a-Al2O3/a-InGaZn4O7 stack, Zn on Al's site (charge -1; 2.1 Å into the amorphous Al2O3 from the interface; nearest its centre are Zn at 0.0 Å, O at 1.9 Å and O at 1.9 Å) in a stack by PBEsol on HSE06 geometries (remark: atoms' shifts narrowly missed their lab check; one small model of the interface) => initial-state O 1s binding-energy shift caused by the defect (one atom 1.9 Å from the defect's centre, the 3rd highest in value of 3 sorts there) -0.83 eV, initial-state O 1s binding-energy shift caused by the defect (one atom 1.9 Å from the defect's centre, the 2nd highest in value of 3 sorts there) -0.60 eV, initial-state O 1s binding-energy shift caused by the defect (one atom 1.9 Å from the defect's centre, the highest in value of 3 sorts there) -0.43 eV, initial-state O 1s binding-energy shift caused by the defect (one atom 2.1 Å from the defect's centre) -0.61 eV, initial-state O 1s binding-energy shift caused by the defect (one atom 2.6 Å from the defect's centre) -0.62 eV, initial-state Al 2p binding-energy shift caused by the defect (one atom 2.9 Å from the defect's centre, the lower in value of 2 sorts there) -0.64 eV